amorphous SiO₂ with a surface OH density of 4.1 nm⁻², etch step (*O)SiCl3 + HF(g) → *OH + SiCl3F(g) (HF breaking the last Si-O back bond; once the site has reacted with 2 HCl), Si center, neighbors before reaction O (1.61 Å), Cl (2.01 Å), Cl (2.03 Å) and Cl (2.04 Å), scission of the 1.61 Å bond, 1.45 nm² cell
functional: r2SCAN+rVV10
remark: one patch of a glass that a learned potential made; one site of one small amorphous model; the surface is metastable, as it has a lower form
final-state length of the newly formed O–H bond: 0.98 Å